Computed values

Compound	Symmetry	Case	Method	Remark	Result
InGaAlN3	P3m1	-	DFT (LDA)	-	orientationally averaged effective hole mass (harmonic average) 0.587 m_0
ScGaAl₂O₆	No. 155	R32-type order, 75% pairs of dissimilar atoms	DFT-PBEsol	doubtful	orientationally averaged effective hole mass (harmonic average) 4.667 m_0
Ca₂ZnN₂	No. 139	-	DFT-PBEsol	-	orientationally averaged effective hole mass (harmonic average) 0.764 m_0
Ge2BiSb3S8	R3m	-	rev-vdW-DF2	doubtful: the gap is so narrow that the bands may be inverted	orientationally averaged effective hole mass (harmonic average) 0.398 m_0
ordered Sn₁.₅Ge₁.₅N₄	No. 166	(0001)-plane biaxial strain: +2.25%, cell clamped out of plane	PBE+D3(BJ)	doubtful	orientationally averaged effective hole mass (harmonic average) 1.082 m_0
orthorhombic barium fluoride	-	-	DFT-r2SCAN	-	orientationally averaged effective hole mass (harmonic average) 2.377 m_0
ordered PbHf₀.₅Ti₀.₅O₃	No. 99	+1% biaxial strain parallel to (001)	DFT-PBEsol	-	orientationally averaged effective hole mass (harmonic average) 0.532 m_0; strain energy Es 1.982 meV atom⁻¹; average in-plane stress (tensile positive) 2.512 GPa
ordered WS₁.₇₅Te₀.₂₅	No. 8	uniaxial [100] strain of +1.6%	GLLB-SC	-	orientationally averaged effective hole mass (harmonic average) 0.728 m_0
ordered AlP₀.₂₅Sb₀.₇₅	No. 25	(001)-plane biaxial strain: +2%, cell clamped out of plane	DFT-r2SCAN	doubtful	orientationally averaged effective hole mass (harmonic average) 0.354 m_0
Tl₉Sb₂AsS₉	No. 156	-	RPBE	doubtful	orientationally averaged effective hole mass (harmonic average) 0.540 m_0
In₄Ga₂P₃As₃	No. 8	-	DFT-r2SCAN	-	orientationally averaged effective hole mass (harmonic average) 0.122 m_0
ordered Sn₀.₅Si₀.₅O₂	No. 4	-	DFT-PBEsol	-	orientationally averaged effective hole mass (harmonic average) 4.610 m_0
lithium bismuthate	No. 148	-	DFT-r2SCAN	-	orientationally averaged effective hole mass (harmonic average) 3.190 m_0
Mg3SSeTe	P3m1	+0.5% uniaxial strain along [11-20]	r2SCAN+rVV10	-	orientationally averaged effective hole mass (harmonic average) 0.524 m_0
In3GaSe4	P3m1	-	r2SCAN+D4	-	orientationally averaged effective hole mass (harmonic average) 0.213 m_0
half-Heusler HfNiPb	-	-	DFT-PBE	doubtful: the gap is so narrow that the bands may be inverted	orientationally averaged effective hole mass (harmonic average) 0.455 m_0
InGaO₃	No. 12	-	DFT-PBEsol	doubtful	orientationally averaged effective hole mass (harmonic average) 0.627 m_0
CdPbSeTe	No. 156	-	DFT-PBE	-	orientationally averaged effective hole mass (harmonic average) 0.429 m_0
ordered In₀.₇₅Al₀.₂₅N	No. 6	-	DFT-r2SCAN	-	orientationally averaged effective hole mass (harmonic average) 0.278 m_0; shear modulus (VRH average) 68.57 GPa; modulus of elasticity (Hill average) 179.2 GPa; ν (Hill average) 0.306; Vickers hardness (empirical model) 10.35 GPa
HfSnS₄	No. 164	-	PBE+D3(BJ)	-	orientationally averaged effective hole mass (harmonic average) 0.722 m_0
YScInN3	P3m1	-	DFT (LDA)	doubtful	orientationally averaged effective hole mass (harmonic average) 0.419 m_0
GeBi₂Se₂Te₂	No. 160	-	DFT (LDA)	doubtful: the gap is so narrow that the bands may be inverted	orientationally averaged effective hole mass (harmonic average) 0.134 m_0
ordered TiS₀.₅Se₁.₅	-	freestanding sheet	DFT-PBEsol	-	orientationally averaged effective hole mass (harmonic average) 0.372 m_0
ordered Ge₀.₅Si₂.₅N₄	No. 6	+2.4% biaxial strain parallel to (010)	AM05	doubtful	orientationally averaged effective hole mass (harmonic average) 5.001 m_0
ordered Mg₀.₂₅Cd₀.₂₅Zn₀.₅O	No. 6	-	DFT-PBEsol	-	orientationally averaged effective hole mass (harmonic average) 0.508 m_0
Cs₂SnCdI₆	No. 83	+1.5% biaxial strain parallel to (100)	DFT-PBE	-	orientationally averaged effective hole mass (harmonic average) 0.344 m_0; strain energy Es 1.484 meV atom⁻¹; average in-plane stress (tensile positive) 0.351 GPa
Cs₂SrSnCl₆	No. 123	-	DFT-PBEsol	-	orientationally averaged effective hole mass (harmonic average) 0.189 m_0
LiCu3O2	R-3m	at 2.5 GPa	PBE+D3(BJ)	-	orientationally averaged effective hole mass (harmonic average) 0.527 m_0
disilicon dinitride oxide	No. 36	uniaxial [001] strain of -1%	DFT-PBEsol	-	orientationally averaged effective hole mass (harmonic average) 2.328 m_0; strain energy Es 1.195 meV atom⁻¹; uniaxial stress σ (positive in tension) -2.980 GPa
MgZnO2	R-3m	-	DFT (LDA)	-	orientationally averaged effective hole mass (harmonic average) 1.085 m_0
TiCoBi	No. 216	lattice fixed to that of ZrCoBi	DFT-PBEsol	-	orientationally averaged effective hole mass (harmonic average) 0.644 m_0; highest spin moment of any atom 0.000 μ_B
ordered Sn₀.₁₂₅Si₀.₈₇₅C	No. 156	-	DFT-PBE	-	orientationally averaged effective hole mass (harmonic average) 0.619 m_0